At the DFT (r2SCAN) level, a (010) slab of BaPdIn (No. 12) (4.7 Å thin film) shows a calculated energy gap of 0.00 eV.
At the hybrid DFT (HSE06) level, a (100) slab of Sc$_{8}$Hf$_{2}$Zr (No. 2) (15.8 Å thin film) shows a calculated energy gap of 0.00 eV.
At the HSEsol level, a (10-11) slab of Ag$_{3}$CuIn$_{3}$ (No. 194) (7.6 Å thin film) shows a calculated energy gap of 0.00 eV.
According to r2SCAN+SOC, a (010) slab of Ba$_{4}$AuAg$_{2}$ (No. 12) (12.0 Å thin film) has a calculated energy gap of 0.00 eV.
According to optPBE-vdW, a (001) slab of Ru$_{5}$Ir$_{6}$Co (No. 71) (17.0 Å thin film) (remark: doubtful) has a calculated energy gap of 0.00 eV.
At the DFT (r2SCAN) level, Ir$_{7}$NiSn$_{2}$Ge$_{2}$ (No. 8) shows a calculated energy gap of 0.00 eV.
At the hybrid DFT (HSE06) level, Zr$_{4}$SeS (No. 12) shows a calculated energy gap of 0.00 eV.
At the hybrid DFT (HSE06) level, Ca2Ru2BC (P4mm) shows a calculated energy gap of 0.00 eV.
According to HSEsol, a (010) slab of Ag$_{4}$Al$_{5}$ (No. 2) (8.5 Å thin film) has a calculated energy gap of 0.00 eV.
According to hybrid DFT (HSE06), a (100) slab of Fr$_{2}$AgAuCl$_{6}$ (No. 139) (10.9 Å thin film) has a calculated energy gap of 2.28 eV.
According to hybrid DFT (HSE06), Fe$_{2}$O$_{3}$ (No. 167) (remark: doubtful: the run may have ended in a false, metastable or unconverged electronic or spin state) has a calculated energy gap of 2.07 eV. In experiments on it, the band gap is 2.2 eV (hematite, direct).
At the hybrid DFT (HSE06) level, Li$_{2}$CaGe (No. 225) shows a calculated energy gap of 0.35 eV.
According to HSE03, the (010) surface of BeZnTe2 (Pmc21) (7.1 Å film) has a calculated energy gap of 2.66 eV.
At the hybrid DFT (HSE06) level, MgLaNi$_{2}$Ga$_{2}$ (No. 164) shows a calculated energy gap of 0.00 eV.
At the r2SCAN+D3(BJ) level, a (010) slab of Sc$_{4}$CN (No. 12) (8.1 Å thin film) shows a calculated energy gap of 0.00 eV.
At the r2SCAN+rVV10 level, RhCu$_{4}$Al$_{5}$ (No. 83) shows a calculated energy gap of 0.00 eV.
At the HSEsol level, a (110)-oriented film of Zr$_{8}$Sn (~14 Å slab cut parallel to {100} of the cubic parent structure, with Ti occupying the outermost Zr sites) shows a calculated energy gap of 0.00 eV.
According to DFT (r2SCAN), CsCdAs (No. 129) has a calculated energy gap of 0.49 eV.
At the HISS level, BaMgS$_{2}$ (No. 62) shows a calculated energy gap of 3.78 eV.
According to hybrid DFT (HSE06), ZrTi$_{3}$N$_{4}$ (No. 139) has a calculated energy gap of 0.00 eV.
According to HSEsol, HfRuSi (Pnma) has a calculated energy gap of 0.00 eV.
At the hybrid DFT (HSE06) level, the (11-20) surface of NiAgCu2Al6 (P3m1) (6.2 Å film) shows a calculated energy gap of 0.00 eV.
At the SG4 level, a (010) slab of Ta$_{10}$Nb$_{3}$ (No. 2) (5.4 Å thin film) shows a calculated energy gap of 0.00 eV.
According to mBEEF, a (0001) slab of Mg$_{3}$Zr$_{4}$ (No. 176) (12.4 Å thin film) has a calculated energy gap of 0.00 eV.